Simulation summary

| Crystal | Symmetry | System | experimental value | Method | Remark | Result |
|---|---|---|---|---|---|---|
| monoclinic Sn2Ge3SeTe4 (010) | Cm, monoclinic | t_film = 8.5 Å | - | PBE | doubtful: the k-mesh, or the interpolation on it, may be too coarse | valence band maximum below the vacuum level 4.48 eV |
| CuAgBr2 | P-4m2 | S substituting for Br, 1 in 16 | - | PBEsol | - | cell parameter a 4.010 Å; c 6.115 Å; mean dopant–neighbour distance over the 4 closest atoms 2.259 Å; change in average atomic volume -1.779 % |
| TaW3 | Fm-3m | (110) surface, 4.5 Å film | - | PBEsol | - | electron work function 4.62 eV |
| tetragonal Th3Al2 | P4/mbm, tetragonal | neutral N_i defect, 30 atoms per supercell | - | r2SCAN | - | max. displacement of host atoms 0.331 Å |
| Ag2AlGaTe4 | I-4 | - | - | PBEsol | - | mean atomic volume 29.9 Å3/atom |
| tetragonal Zr2CN | P4/mmm, tetragonal | - | - | PET-MAD-S 1.6 (machine-learned potential) | - | mean atomic volume 12.6 Å3/atom |
| KYF4 | R-3m | (11-20) surface, 6.0 Å film | - | PBEsol | - | EA 1.88 eV |
| MnFe2Ni3 | P2/m | (001) surface, 18.2 Å film | - | MEAM (force field) | - | surface energy per unit area 1.89 J m⁻² |
| trigonal Tl2As2TiS6 (10-10) | P-3, trigonal | t_film = 11.4 Å | - | r2SCAN | - | EA 3.92 eV |
| rhombohedral CSi3 (11-20) | R3m, rhombohedral | t_film = 6.6 Å | - | PET-OMat-S (machine-learned potential) | - | surface energy per unit area 0.91 J m⁻² |
| rhombohedral CdZnNCl (11-20) | R3m, rhombohedral | t_film = 3.5 Å | - | PBEsol | - | calculated minimum vertical band gap 2.161 eV |
| 2H-NbS2 | P63/mmc | - | NbS2 (phase not stated): formation enthalpy = -356 kJ/mol, or -1.23 eV/atom (298.15 K) | LDA | doubtful: it includes the strain energy of another functional's geometry | formation enthalpy -1.24 eV per atom |